Simulation summary

r2SCAN run on MgMn4GaC2 in P-6m2 finished: reflectance at a wavelength of 450 nm = 48 %, reflectance at a wavelength of 550 nm = 50 %, reflectance at a wavelength of 633 nm = 49 %, reflectance at a wavelength of 650 nm = 49 %